## α-cristobalite SiO$_{2}$(101) surface with a coverage of 4.9 Cl/nm², etch step (*O)3SiCl + HCl(g) + H2O(g) → (*O)2SiCl2 + *OH + H2O(g) (HCl breaking the Si-O back bond, with H2O as the proton's relay), 1.63 nm² surface cell
HSE06-D3(BJ)//r2SCAN+rVV10 results
calculated HOMO–LUMO gap of the thin slab before the step, including surface states: 7.76 eV
position of the slab's highest filled level prior to reaction, with the vacuum level set to zero: -9.28 eV
E$_{LUMO}$ (slab, before reaction, vs. vacuum): -1.51 eV
calculated band gap of the thin slab at the transition state, including surface states: 6.61 eV
calculated E$_{g}$ (thin slab with surface states, after the step, any gaseous product desorbed): 7.55 eV
highest occupied eigenvalue of the reacted slab, referenced to the vacuum level, with no gas-phase products present: -8.99 eV

## ordered Hf$_{0.5}$Zr$_{0.5}$O$_{2}$ [Pc, no. 7], Si–vacancy complex (SiHf–VO), O site, CN = 2 Hf + 1 Zr, ⟨d⟩ = 2.11 Å, M = 0 μB (q = 0) and 1 μB (q = -1), metastable geometry for q = 0
DFT (r2SCAN) results
remark: one vibration describes it poorly; the host also self-traps holes; such values missed their lab check
luminescence band width at 0 K for capture of a hole by the defect with charge -1: 0.41 eV

## interstitial C near the interface of SiO2 on the polar faces of 4H-SiC (model 3), 1.5 Å into the 4H-SiC from interface 1, the Si face, (0001), of 4H-SiC against SiO2, bonded to 2 C + 1 Si at charge +2, bonded to 1 C + 3 Si at charge -2
TASK results
remark: one site in one model; shallow levels aren't counted; the defect moves or rebonds away from this site; its depth differs with its charge
q(E$_{F}$ = E$_{VBM}$), 4H-SiC: 1 e
most stable charge state when E$_{F}$ lies at the CBM of 4H-SiC: -2 e

## uncovered (111) face of rhodium, band of the Co-C stretch of C bonded to Co, O and three Rh (mixed with the symmetric Rh-C stretch of C bonded to Co, O and three Rh; the higher in wavenumber of 2 such; one mode per cell) at the reacting site after the step CoCp(CO)2 → Co(C5H5)(CO)* + CO*, cell area 1.0 nm²
DFT (PBEsol) results
remark: such values missed their lab check in r2SCAN+rVV10; the product may have lower forms
harmonic vibrational frequency: 530 1/cm

## Ru2Si [Pnma], free-standing 0.93 nm diameter [010] nanowire, 21 atoms per repeat, as Ru14Si7, 300 K, current along the wire
RPBE on rescaled r2SCAN geometries results
remark: not checked against measurements; functionals differ widely on its moments
ballistic Landauer conductance: 4.01 G₀
Sharvin conductance per unit cross section G$_{Sh}$/A: 0.446 ×10¹⁵ S/m²
ballistic conductance per area normalized to the bulk value: 0.604
conductivity ratio σ/σ$_{bulk}$ assuming equal, constant relaxation times: 0.280
percentage of ballistic conductance carried by majority-spin electrons: 47 %

## monoclinic (P21/c) ZrO2 with Sc on 6.25% of the cation sites and W on 3.12% of the cation sites, stress-free, one quasi-random Zr29Sc2WO64 cell
hybrid DFT (HSE06) results
mean static relative permittivity at constant strain: 19.7
minimum principal static dielectric constant (clamped, constant strain): 16.3
middle eigenvalue of the static dielectric tensor at fixed strain: 20.4
largest eigenvalue of the static dielectric tensor at fixed strain: 22.3

## 4H-SiC [P63mc], Ge on Si's site next to interstitial H, on the quasi-cubic site of Si, net spin 0 μB at charge +1 and 1 μB at charge 0, in a metastable form at charge +1
HSE06 + one-dimensional multiphonon theory results
remark: one charge is never the lowest (negative U); one vibration describes it poorly; from an extrapolated curve; other routes probably dominate; such values missed their lab check badly, and real capture can be far faster
direct nonradiative multiphonon electron capture cross section at T = 300 K, initial charge state +1: 7.3e-16 cm²
direct nonradiative multiphonon electron capture cross section at T = 150 K, initial charge state +1: 1.3e-15 cm²
direct nonradiative multiphonon electron capture cross section at T = 450 K, initial charge state +1: 7.9e-16 cm²
electron trapping coefficient at 300 K via direct multiphonon emission, trap charge state +1 prior to capture: 1.4e-08 cm³/s
activation energy of the electron capture cross-section near 300 K, charge state +1: -0.01 eV

## amorphous phase of In-Ga-Zn-O with 1:2:1 cation stoichiometry, O atom (bonded to 1 In and 2 Ga at 1.84 to 2.41 Å), quenched, defect-free, sample ID 5
r2SCAN with semicore states results
remark: such values missed their lab check; a learned potential made the glass
¹⁷O quadrupolar coupling constant C_Q: 5.47 MHz

## the reaction Si2H6* → 2 SiH3* on Mo(110) precovered with 3.6 Br per nm², 1.12 nm² cell
rev-vdW-DF2 results
remark: not checked against measurements; an adsorbate has partly split; it may split as it lands; an adsorbed state may be short-lived
energy change of the surface reaction, each species adsorbed on its own: -0.36 eV

## reaction Cu(hfac)(vtms)(g) + 2 Al(C2H5)3(g) → CuAl2(s) + vtms(g) + 3/5 CHCCHCCF2(g) + 6 C2H4(g) + 2 CO(g) + 1/2 H2(g) + 24/5 HF(g), hfac: hexafluoroacetylacetonate, vtms: vinyltrimethylsilane, SiC5H12
r2SCAN+rVV10//rev-vdW-DF2 results
remark: this method missed its lab check, putting depositions too far uphill
electronic energy of reaction: 8.43 eV
Gibbs reaction energy at 200 °C, all gases at 1 bar each: -0.81 eV
Gibbs reaction energy at 300 °C, all gases at 1 bar each: -2.56 eV
Gibbs reaction energy at 400 °C, all gases at 1 bar each: -4.29 eV

## oxygen vacancy near the interface between amorphous Al$_{2}$O$_{3}$ and ZnO(11-20), 3.8 Å into the ZnO from interface 1, total charge 0, reaction: the O vacancy + H2 → 2 H on its cations
HSE06 + transition-state theory with a kT/h prefactor results
remark: one path at one site in one model; not checked against measurements
decadic logarithm of the forward rate constant in 1/s, corrected for zero-point energy, at 125 °C: 10.4
decadic logarithm of the forward rate constant in 1/s, corrected for zero-point energy, at 400 °C: 11.6
log10 of the backward rate constant in s⁻¹, including ZPE correction, at 125 °C: -7.6
log10 of the backward rate constant in s⁻¹, including ZPE correction, at 400 °C: 1.0

## AlP (F-43m) with Si on 1.56% of the Al sites (3.8×10²⁰ cm⁻³), periodic array of neutral dopants, at the undoped r2SCAN lattice, no spin-orbit coupling
TASK on r2SCAN geometries results
remark: the same calculation in HSE06 missed its lab check
calculated bandgap shift upon doping, measured between the host-like band edges: -0.048 eV

## the gas-phase protolysis BBr(OCH3)2 + CH3OH → B(OCH3)3 + HBr
PW6B95-D3(BJ)//ωB97X-D3(BJ) results
remark: the same calculation in ωB97M-V missed its lab check on activation energies
298 K activation enthalpy for the singlet channel measured from the separated-reactant asymptote: 6.1 kJ mol⁻¹

## oxygen-vacancy–sulfur complex near the interface of an amorphous Al$_{2}$O$_{3}$ film on amorphous InGaZnO$_{4}$, at a depth of 5.1 Å in amorphous Al$_{2}$O$_{3}$ from interface 1
hybrid DFT (HSE06) results
remark: one site in one model; a metastable level; the glass itself may hold the carrier; this method missed its lab check
thermodynamic charge-state transition energy (+3/+2) measured from the valence band top of amorphous InGaZnO$_{4}$: 0.40 eV

## clean (2×2)-reconstructed GaAs(111)B surface, reaction Ga(C2H5)3(g) → Ga(C2H5)2* + C2H5* (dissociative adsorption) at two atoms of one trimer (bare As and bare As), 1.66 nm² surface cell
ωB97M-V//r2SCAN+rVV10 results
remark: not checked against measurements
adsorption energy prior to reaction, negative for binding: -0.84 eV
reaction energy at the most stable site found, from separated reactants to product: -1.40 eV

## w-AlN, Ti–Zn complex (TiAl–ZnAl), charge 0, atom: Zn with 4 N at 2.00 to 2.07 Å, part of the defect
r2SCAN ΔSCF results
remark: such values missed their lab check, which had only other elements
Zn 2p core-level shift with respect to Zn_Al in the -1 charge state: 0.64 eV
initial-state term of ΔE$_{B}$(Zn 2p) (reference: Zn on the Al site, defect charge -1): 0.71 eV
final-state screening term in ΔE$_{B}$(Zn 2p) relative to Zn_Al(q = -1): -0.07 eV

## wurtzite ZnS with 8.33% Mg on the cation sublattice, zero pressure, single Zn$_{44}$Mg$_{4}$S$_{48}$ SQS realization, lowest switching path found with all atoms free to move independently, 48 f.u.
r2SCAN+rVV10 results
transition-state cell volume normalized per cation site: 40.18 Å3
c/a ratio at the transition state: 1.640
calculated band gap (at the transition state): 2.84 eV

## α-Al$_{2}$O$_{3}$ [R-3c, no. 167], Nb at the Al position (NbAl), overall spin moment 0 μB when the defect charge is +2, 1 μB when it is +1
HISS results
remark: such barriers missed their lab check, and real ones can be far lower
classical hole capture barrier at charge +1 from the configuration coordinate diagram: 1.60 eV
nonradiative hole capture barrier in the Marcus approximation, charge state +1 before capture: 1.36 eV

## Ga$_{2}$O$_{3}$ in the amorphous phase, Ga atom (bonded to 4 O; to 5 O without the defect; 2.46 Å from the defect) at interstitial H (charge -1; as H on metal; nearest metals Ga at 1.5 Å, Ga at 2.5 Å, Ga at 2.8 Å, Ga at 3.0 Å and Ga at 3.2 Å)
LAK on r2SCAN geometries results
remark: such values missed their lab check; a learned potential made the glass; usually not the lowest form at this charge; includes a lasting rearrangement of the glass
C_Q (e²qQ/h) of ⁷¹Ga: 18.0 MHz

## bare bixbyite In2O3(111), recoil ejection of In from the surface, PKA: In, 5 In-O bonds to the surface, depth 0.87 Å below the highest atom, polar angle 25° from the outward normal, random unblocked azimuth, 1.78 nm² cell, 0 K
r2SCAN+rVV10 on r2SCAN geometries results
remark: not checked against measurements
energy required to fully detach neutral In without re-optimisation of any atomic positions: 12.22 eV

## reaction (CH3)2NNH2* → N(CH3)2* + NH2* on Ru(0001) precovered with 3.1 Me-amd per nm², 1.59 nm² cell, Me-amd: N,N'-dimethylacetamidinate
rev-vdW-DF2 results
remark: this method missed its lab check on clean surfaces' barriers; the barrier may be too high, as the path starts above the reactants' lowest state
E$_{a}$ from the adsorbed reactant: 1.00 eV
E$_{TS}$ − E(gas-phase reactant): 0.65 eV

## gaseous [AlH3]2, name: aluminium trihydride dimer
binary-encounter-Bethe (BEB) theory on G0W0 levels//ωB97X-D3(BJ) results
remark: not checked against measurements
total ionisation cross section σ$_{ion}$ for 100 eV electrons: 7.88 Å²
total ionisation cross section σ$_{ion}$ for 200 eV electrons: 5.68 Å²
total ionisation cross section σ$_{ion}$ for 500 eV electrons: 3.09 Å²
total ionisation cross section σ$_{ion}$ for 1000 eV electrons: 1.81 Å²

## gas-phase ligand exchange Ru(acac)2(CO)2 + SiH2I2 → Ru(acac)I(CO)2 + SiH2IOC(CH3)(CHC(CH3)(O)), acac: acetylacetonate
ωB97X-D3(BJ) (ωB97X-V for some structures) results
S(TS) − S(separated reactants) at 298 K and 1 bar on the singlet spin surface: -195.5 J/(mol K)
ZPE contribution to ΔH‡ relative to the separated reactants on the singlet surface: 1.8 kJ mol⁻¹

## the aqueous cleavage of the Si-Si bond of SiH3-SiH3 (a cluster model of silicon) by OH⁻, 2 further explicit waters, etchant at 1 mol/L, associative path
r2SCAN-D4/SMD//B3LYP-D4 results
remark: this method missed its lab check
activation free energy at 25 °C (largest rise from the reactants or any earlier minimum): 37.8 kJ mol⁻¹
log10 of the Eyring rate constant per bond (s⁻¹) at 25 °C and 1 M etchant: 6.2